## Sr2TcO4 (I4/mmm)
r2SCAN results
B/G ratio: 1.83
longitudinal acoustic velocity: 6.53 km s⁻¹
transverse sound velocity: 3.67 km s⁻¹
average acoustic velocity: 4.08 km s⁻¹
T_Debye: 505 K
minimum lattice thermal conductivity: 1.3 W/m·K

## YPt3Al9 (R32)
r2SCAN results
remark: metallic, and in good metals electrons carry most of the heat
B/G ratio: 1.55
longitudinal acoustic velocity: 5.95 km s⁻¹
transverse sound velocity: 3.50 km s⁻¹
average acoustic velocity: 3.88 km s⁻¹
T_Debye: 445 K
minimum lattice thermal conductivity: 1.1 W/m·K

## AgSn3Se6 (R3)
r²SCAN+rVV10 results
remark: metallic, and in good metals electrons carry most of the heat
B/G ratio: 2.71
longitudinal acoustic velocity: 3.50 km s⁻¹
transverse sound velocity: 1.74 km s⁻¹
average acoustic velocity: 1.95 km s⁻¹
T_Debye: 197 K
minimum lattice thermal conductivity: 0.44 W/m·K

## MgFeO5P (Cc)
r²SCAN+U results
B/G ratio: 1.93
longitudinal acoustic velocity: 7.55 km s⁻¹
transverse sound velocity: 4.18 km s⁻¹
average acoustic velocity: 4.65 km s⁻¹
T_Debye: 623 K
minimum lattice thermal conductivity: 1.8 W/m·K

## Ti3Co4As4 (Pm)
r2SCAN results
remark: metallic, and in good metals electrons carry most of the heat
B/G ratio: 2.10
longitudinal acoustic velocity: 5.81 km s⁻¹
transverse sound velocity: 3.14 km s⁻¹
average acoustic velocity: 3.50 km s⁻¹
T_Debye: 429 K
minimum lattice thermal conductivity: 1.1 W/m·K

## Mn2PS6 (P-31m)
r²SCAN+rVV10 results
B/G ratio: 1.41
longitudinal acoustic velocity: 4.98 km s⁻¹
transverse sound velocity: 3.01 km s⁻¹
average acoustic velocity: 3.32 km s⁻¹
T_Debye: 378 K
minimum lattice thermal conductivity: 0.89 W/m·K

## AgPt2Fe (P4/mmm)
r2SCAN results
remark: metallic, and in good metals electrons carry most of the heat
B/G ratio: 2.88
longitudinal acoustic velocity: 4.18 km s⁻¹
transverse sound velocity: 2.03 km s⁻¹
average acoustic velocity: 2.29 km s⁻¹
T_Debye: 275 K
minimum lattice thermal conductivity: 0.75 W/m·K

## Al16Co7Zr6 (Fm-3m)
r2SCAN results
remark: metallic, and in good metals electrons carry most of the heat
B/G ratio: 1.38
longitudinal acoustic velocity: 7.12 km s⁻¹
transverse sound velocity: 4.33 km s⁻¹
average acoustic velocity: 4.78 km s⁻¹
T_Debye: 578 K
minimum lattice thermal conductivity: 1.4 W/m·K

## VMn2Te4 (C2/m)
r2SCAN results
remark: metallic, and in good metals electrons carry most of the heat
B/G ratio: 2.12
longitudinal acoustic velocity: 3.73 km s⁻¹
transverse sound velocity: 2.01 km s⁻¹
average acoustic velocity: 2.24 km s⁻¹
T_Debye: 227 K
minimum lattice thermal conductivity: 0.50 W/m·K

## NiBi4S7 (C2/m)
r2SCAN results
B/G ratio: 1.60
longitudinal acoustic velocity: 3.33 km s⁻¹
transverse sound velocity: 1.95 km s⁻¹
average acoustic velocity: 2.16 km s⁻¹
T_Debye: 223 K
minimum lattice thermal conductivity: 0.48 W/m·K

## CuLa3GeSe7 (P63)
r²SCAN+rVV10 results
B/G ratio: 1.91
longitudinal acoustic velocity: 4.05 km s⁻¹
transverse sound velocity: 2.25 km s⁻¹
average acoustic velocity: 2.51 km s⁻¹
T_Debye: 253 K
minimum lattice thermal conductivity: 0.55 W/m·K

## Sn3Rh4La2Sb (P-4m2)
r2SCAN results
remark: metallic, and in good metals electrons carry most of the heat
B/G ratio: 3.69
longitudinal acoustic velocity: 4.29 km s⁻¹
transverse sound velocity: 1.92 km s⁻¹
average acoustic velocity: 2.16 km s⁻¹
T_Debye: 230 K
minimum lattice thermal conductivity: 0.58 W/m·K

## RbLiMoO4 (lithium rubidium molybdate) (Cc)
r2SCAN results
B/G ratio: 1.70
longitudinal acoustic velocity: 3.59 km s⁻¹
transverse sound velocity: 2.06 km s⁻¹
average acoustic velocity: 2.29 km s⁻¹
T_Debye: 258 K
minimum lattice thermal conductivity: 0.61 W/m·K

## La4Al3Si (Pmm2)
r2SCAN results
remark: metallic, and in good metals electrons carry most of the heat
B/G ratio: 1.81
longitudinal acoustic velocity: 4.22 km s⁻¹
transverse sound velocity: 2.38 km s⁻¹
average acoustic velocity: 2.64 km s⁻¹
T_Debye: 257 K
minimum lattice thermal conductivity: 0.53 W/m·K

## Sn10PtPd4 (R-3m)
r2SCAN results
remark: metallic, and in good metals electrons carry most of the heat
B/G ratio: 3.55
longitudinal acoustic velocity: 3.83 km s⁻¹
transverse sound velocity: 1.73 km s⁻¹
average acoustic velocity: 1.95 km s⁻¹
T_Debye: 205 K
minimum lattice thermal conductivity: 0.51 W/m·K

## Zn3Rb2O4 (C2/c)
r2SCAN results
B/G ratio: 2.06
longitudinal acoustic velocity: 4.52 km s⁻¹
transverse sound velocity: 2.45 km s⁻¹
average acoustic velocity: 2.74 km s⁻¹
T_Debye: 327 K
minimum lattice thermal conductivity: 0.85 W/m·K

## LaYPd4Ge2 (P-6m2)
r2SCAN results
remark: metallic, and in good metals electrons carry most of the heat
B/G ratio: 2.94
longitudinal acoustic velocity: 4.22 km s⁻¹
transverse sound velocity: 2.04 km s⁻¹
average acoustic velocity: 2.30 km s⁻¹
T_Debye: 254 K
minimum lattice thermal conductivity: 0.64 W/m·K

## GaIr2Mg (P4/mmm)
r2SCAN results
remark: metallic, and in good metals electrons carry most of the heat
B/G ratio: 1.89
longitudinal acoustic velocity: 5.00 km s⁻¹
transverse sound velocity: 2.78 km s⁻¹
average acoustic velocity: 3.10 km s⁻¹
T_Debye: 383 K
minimum lattice thermal conductivity: 1.0 W/m·K

## MgPbF6 (R-3)
r2SCAN results
B/G ratio: 0.90
longitudinal acoustic velocity: 3.35 km s⁻¹
transverse sound velocity: 2.24 km s⁻¹
average acoustic velocity: 2.45 km s⁻¹
T_Debye: 304 K
minimum lattice thermal conductivity: 0.76 W/m·K

## EuGe (Cmcm)
r2SCAN results
remark: metallic, and in good metals electrons carry most of the heat
B/G ratio: 1.46
longitudinal acoustic velocity: 3.69 km s⁻¹
transverse sound velocity: 2.21 km s⁻¹
average acoustic velocity: 2.44 km s⁻¹
T_Debye: 245 K
minimum lattice thermal conductivity: 0.51 W/m·K

## LiHoS2 (R-3m)
r2SCAN results
B/G ratio: 1.62
longitudinal acoustic velocity: 4.44 km s⁻¹
transverse sound velocity: 2.58 km s⁻¹
average acoustic velocity: 2.86 km s⁻¹
T_Debye: 313 K
minimum lattice thermal conductivity: 0.72 W/m·K

## MnBr2 (manganous bromide) (R-3m)
r²SCAN+U+rVV10 results
B/G ratio: 1.88
longitudinal acoustic velocity: 2.93 km s⁻¹
transverse sound velocity: 1.64 km s⁻¹
average acoustic velocity: 1.82 km s⁻¹
T_Debye: 181 K
minimum lattice thermal conductivity: 0.38 W/m·K

## CoMnCrSi (F-43m)
r2SCAN results
remark: metallic, and in good metals electrons carry most of the heat
B/G ratio: 1.56
longitudinal acoustic velocity: 6.50 km s⁻¹
transverse sound velocity: 3.82 km s⁻¹
average acoustic velocity: 4.23 km s⁻¹
T_Debye: 564 K
minimum lattice thermal conductivity: 1.6 W/m·K

## C24H24N4O4Si (P-1)
r²SCAN+rVV10 results
B/G ratio: 2.36
longitudinal acoustic velocity: 3.72 km s⁻¹
transverse sound velocity: 1.93 km s⁻¹
average acoustic velocity: 2.16 km s⁻¹
T_Debye: 305 K
minimum lattice thermal conductivity: 0.95 W/m·K

## Ir3Fe5 (Cmmm)
r2SCAN results
remark: metallic, and in good metals electrons carry most of the heat
B/G ratio: 2.06
longitudinal acoustic velocity: 5.38 km s⁻¹
transverse sound velocity: 2.92 km s⁻¹
average acoustic velocity: 3.26 km s⁻¹
T_Debye: 410 K
minimum lattice thermal conductivity: 1.1 W/m·K

## PtAuAl2 (P4mm)
r2SCAN results
remark: metallic, and in good metals electrons carry most of the heat
B/G ratio: 2.52
longitudinal acoustic velocity: 4.39 km s⁻¹
transverse sound velocity: 2.23 km s⁻¹
average acoustic velocity: 2.50 km s⁻¹
T_Debye: 297 K
minimum lattice thermal conductivity: 0.78 W/m·K

## IrCr2N (R3m)
r2SCAN results
remark: metallic, and in good metals electrons carry most of the heat
B/G ratio: 1.49
longitudinal acoustic velocity: 6.14 km s⁻¹
transverse sound velocity: 3.66 km s⁻¹
average acoustic velocity: 4.05 km s⁻¹
T_Debye: 540 K
minimum lattice thermal conductivity: 1.5 W/m·K

## Bi3Hf4 (I-43d)
r2SCAN results
remark: metallic, and in good metals electrons carry most of the heat
B/G ratio: 1.90
longitudinal acoustic velocity: 3.56 km s⁻¹
transverse sound velocity: 1.98 km s⁻¹
average acoustic velocity: 2.21 km s⁻¹
T_Debye: 228 K
minimum lattice thermal conductivity: 0.50 W/m·K

## Ca6Au5Ge (Cmmm)
r2SCAN results
remark: metallic, and in good metals electrons carry most of the heat
B/G ratio: 2.15
longitudinal acoustic velocity: 3.41 km s⁻¹
transverse sound velocity: 1.83 km s⁻¹
average acoustic velocity: 2.04 km s⁻¹
T_Debye: 212 K
minimum lattice thermal conductivity: 0.48 W/m·K

## Y6C3S2 (C2/m)
r2SCAN results
remark: metallic, and in good metals electrons carry most of the heat
B/G ratio: 1.40
longitudinal acoustic velocity: 6.19 km s⁻¹
transverse sound velocity: 3.74 km s⁻¹
average acoustic velocity: 4.13 km s⁻¹
T_Debye: 451 K
minimum lattice thermal conductivity: 1.0 W/m·K

## Pd4CoFe (C2/m)
r2SCAN results
remark: metallic, and in good metals electrons carry most of the heat
B/G ratio: 2.95
longitudinal acoustic velocity: 4.95 km s⁻¹
transverse sound velocity: 2.39 km s⁻¹
average acoustic velocity: 2.69 km s⁻¹
T_Debye: 332 K
minimum lattice thermal conductivity: 0.93 W/m·K

## PtSrSb (P63/mmc)
r²SCAN+rVV10 results
remark: metallic, and in good metals electrons carry most of the heat
B/G ratio: 2.64
longitudinal acoustic velocity: 3.57 km s⁻¹
transverse sound velocity: 1.79 km s⁻¹
average acoustic velocity: 2.01 km s⁻¹
T_Debye: 200 K
minimum lattice thermal conductivity: 0.45 W/m·K